DFT results

Formula & Functional & Interface separation energy [J/m²] & Minimum interfacial distance [Å] & Interfacial dipole shift [eV] \\
\hline
YOF(0001) (R$\bar{3}$m)/Sm$_{2}$O$_{2}$S(0001) (P$\bar{3}$m1) interface & r²SCAN+rVV10 & 1.77 & 2.28 & 0.715 \\